Calculations on Hf12Al3Sn in P4/mmm with r2SCAN meta-GGA yield an absorption cross section per unit volume of a small sphere in water from 400 to 700 nm of 14 μm²/μm³ and an absorption cross section per unit volume of a small sphere in water from 700 to 1350 nm of 4.2 μm²/μm³.
Calculations on ZrRh4Zn2Al in P4/mmm with r2SCAN meta-GGA yield an absorption cross section per unit volume of a small sphere in water from 400 to 700 nm of 12 μm²/μm³ and an absorption cross section per unit volume of a small sphere in water from 700 to 1350 nm of 5.2 μm²/μm³.
Calculations on Y2MnSi in Amm2 with r2SCAN meta-GGA yield an absorption cross section per unit volume of a small sphere in water from 400 to 700 nm of 18 μm²/μm³ and an absorption cross section per unit volume of a small sphere in water from 700 to 1350 nm of 5.1 μm²/μm³.
Calculations on La2Zn2Al in Cmmm with r2SCAN meta-GGA yield an absorption cross section per unit volume of a small sphere in water from 400 to 700 nm of 19 μm²/μm³ and an absorption cross section per unit volume of a small sphere in water from 700 to 1350 nm of 5.2 μm²/μm³.
With r2SCAN meta-GGA, we obtain for LaAuAl in Imm2 an absorption cross section per unit volume of a small sphere in water from 400 to 700 nm of 19 μm²/μm³ and an absorption cross section per unit volume of a small sphere in water from 700 to 1350 nm of 5.6 μm²/μm³.
With r2SCAN meta-GGA, we obtain for Hf5Zn in P4/mmm an absorption cross section per unit volume of a small sphere in water from 400 to 700 nm of 17 μm²/μm³ and an absorption cross section per unit volume of a small sphere in water from 700 to 1350 nm of 5.8 μm²/μm³.
With r2SCAN meta-GGA, we obtain for Ca3In2 in C2/c an absorption cross section per unit volume of a small sphere in water from 400 to 700 nm of 34 μm²/μm³ and an absorption cross section per unit volume of a small sphere in water from 700 to 1350 nm of 5.4 μm²/μm³.
With r2SCAN meta-GGA, we obtain for Sc2Pt3AuSi4 in P-4m2 an absorption cross section per unit volume of a small sphere in water from 400 to 700 nm of 15 μm²/μm³ and an absorption cross section per unit volume of a small sphere in water from 700 to 1350 nm of 8.2 μm²/μm³.
With r2SCAN meta-GGA, we obtain for Y2ScAl2 in Immm an absorption cross section per unit volume of a small sphere in water from 400 to 700 nm of 25 μm²/μm³ and an absorption cross section per unit volume of a small sphere in water from 700 to 1350 nm of 5.9 μm²/μm³.
With r2SCAN meta-GGA, we obtain for La2Rh2AuSi3 in Amm2 an absorption cross section per unit volume of a small sphere in water from 400 to 700 nm of 16 μm²/μm³ and an absorption cross section per unit volume of a small sphere in water from 700 to 1350 nm of 6.5 μm²/μm³.
Calculations on CaY2Sn9 in P4/mmm with r2SCAN meta-GGA yield an absorption cross section per unit volume of a small sphere in water from 400 to 700 nm of 11 μm²/μm³ and an absorption cross section per unit volume of a small sphere in water from 700 to 1350 nm of 2.2 μm²/μm³.
With r2SCAN meta-GGA, we obtain for W6AlSi in Pm-3 an absorption cross section per unit volume of a small sphere in water from 400 to 700 nm of 8.6 μm²/μm³ and an absorption cross section per unit volume of a small sphere in water from 700 to 1350 nm of 4.7 μm²/μm³.
Calculations on Ca2AgGa3 in Cm with r2SCAN meta-GGA yield an absorption cross section per unit volume of a small sphere in water from 400 to 700 nm of 15 μm²/μm³ and an absorption cross section per unit volume of a small sphere in water from 700 to 1350 nm of 5.0 μm²/μm³.
With r2SCAN meta-GGA, we obtain for SrGa2Al6 in P4/mmm an absorption cross section per unit volume of a small sphere in water from 400 to 700 nm of 6.8 μm²/μm³ and an absorption cross section per unit volume of a small sphere in water from 700 to 1350 nm of 2.5 μm²/μm³.
With r2SCAN meta-GGA, we obtain for ScMnCo4 in F-43m an absorption cross section per unit volume of a small sphere in water from 400 to 700 nm of 15 μm²/μm³ and an absorption cross section per unit volume of a small sphere in water from 700 to 1350 nm of 3.4 μm²/μm³.
With r2SCAN meta-GGA, we obtain for YMg2S3 in P-3m1 an absorption cross section per unit volume of a small sphere in water from 400 to 700 nm of 5.3 μm²/μm³ and an absorption cross section per unit volume of a small sphere in water from 700 to 1350 nm of 21 μm²/μm³.